First-principles data

DFT (PBEsol) gives the band of the Si-O stretch of OH bonded to Hf and Si (one mode per cell) at the reacting site before the step O-HfCl3* + O → O-HfOCl2* + Cl (earlier: HfCl4 binds at O-H and loses Cl as HCl) on (101) surface of α-cristobalite SiO2 with 4.9 Q³ silanols/nm² (in-plane cell area of 1.6 nm²) (remark: not checked against measurements; less sure, as it couples to atoms that were held; rough, from few k-points) an IR intensity per cell summed over both in-plane directions of 480 km/mol.